Calculated properties

- triclinic Gd7Ti8O26 in P1: r2SCAN+U mean electron mass 21.00 m_e
- orthorhombic Ba4GaIr2O10 in Cmc2_1: HSE06 calculated band gap 1.26 eV
- tetragonal Mn7GeN2 in P4/mmm: r2SCAN nearest neighbours (Mn–N) 1.96 Å, nearest neighbours (Mn–Mn) 2.79 Å, nearest neighbours (Mn–Ge) 2.82 Å
- monoclinic ScHf5N6 in C2/m: r2SCAN permittivity at 633 nm (ε1) -14, permittivity at 633 nm (ε2) 1.3
- monoclinic La2CuFeO6 in C2/m: r2SCAN+U energy above hull 0.0 meV/atom, density 6.93 g/cm³
- rhombohedral Co5RhO8 in R-3m: r2SCAN+U nearest neighbours (Co–O) 1.92 Å, nearest neighbours (Rh–O) 2.02 Å
- orthorhombic Sc2Pt4GaAl in Amm2: r2SCAN absorption of a small sphere in water (400 to 700 nm) 15 μm²/μm³, absorption of a small sphere in water (700 to 1350 nm) 5.9 μm²/μm³
- tetragonal PtAu2Zn in P4/mmm: r2SCAN states at the Fermi level per eV per atom of its element (Pt 5d) 0.11, states at the Fermi level per eV per atom of its element (Au 5d) 0.055, states at the Fermi level per eV per atom of its element (Zn 3d) 0.003